Task: estimate the r2SCAN on r2SCAN+rVV10 geometries result for intact adsorbed Ru(EtCp)2 on amorphous Si3N4 with NH2 and NH surface densities of 4.3 and 4.3 nm⁻², respectively (areal coverage of 0.86 per square nanometer) (remark: one small patch, and a learned potential made the glass; the surface is metastable, as it has a lower form).
Answer: adsorption-induced vacuum level shift ΔE_vac (relative to the surface without adsorbate) 0.09 eV

Task: estimate the r2SCAN on r2SCAN+rVV10 geometries result for intact adsorbed InMe3 on α-quartz SiO2(10-10) with 7.6 vicinal ≡Si-OH per nm² (areal coverage of 0.76 per square nanometer).
Answer: adsorption-induced vacuum level shift ΔE_vac (relative to the surface without adsorbate) -0.10 eV

Q: What does r2SCAN on r2SCAN+rVV10 geometries give for intact adsorbed AlMe2(OiPr) on GaAs(110) (clean surface) (areal coverage of 0.74 per square nanometer)?
A: The adsorption-induced vacuum level shift ΔE_vac (relative to the surface without adsorbate) is -0.41 eV.

Task: estimate the r2SCAN on r2SCAN+rVV10 geometries result for intact adsorbed pyridine on bare bixbyite In2O3(111) (coverage 0.56 per nm²).
Answer: adsorption-induced vacuum level shift ΔE_vac (relative to the surface without adsorbate) -0.67 eV

Task: estimate the r2SCAN on r2SCAN+rVV10 geometries result for intact adsorbed hexafluoroacetylacetone (enol) on clean monoclinic HfO2(001) surface (areal coverage of 0.95 per square nanometer) (remark: the surface is metastable, as it has a lower form; at best metastable, as a reacted form is lower; a bond of the surface opens).
Answer: adsorption-induced vacuum level shift ΔE_vac (relative to the surface without adsorbate) -0.21 eV

Task: estimate the r2SCAN on r2SCAN+rVV10 geometries result for reacted hexafluoroacetylacetone (enol) (split into C5HF6O2 (on Y) and H (on O)) on hydroxylated bixbyite Y2O3(111) surface with 3.1 bridging OH groups per nm² (areal coverage of 0.52 per square nanometer) (remark: other products may be lower).
Answer: adsorption-induced vacuum level shift ΔE_vac (relative to the surface without adsorbate) 0.39 eV

Q: What does r2SCAN on r2SCAN+rVV10 geometries give for intact adsorbed AsH3 on In0.5Ga0.5As(110) (clean surface) (areal coverage of 0.69 per square nanometer) (remark: the alloy is an ordered stand-in)?
A: The adsorption-induced vacuum level shift ΔE_vac (relative to the surface without adsorbate) is -0.42 eV.

Task: estimate the r2SCAN on r2SCAN+rVV10 geometries result for the adsorbed product of the step O-H* + SnMe(NMe2)3 → O-SnMe(NMe2)2* + HNMe2 on hydroxylated wurtzite ZnO(0001), with 5.6 bridging OH per nm² (coverage 0.92 per nm²) (remark: the slab has an unscreened polarization field; the product may have lower forms).
Answer: adsorption-induced vacuum level shift ΔE_vac (relative to the surface without adsorbate) 1.05 eV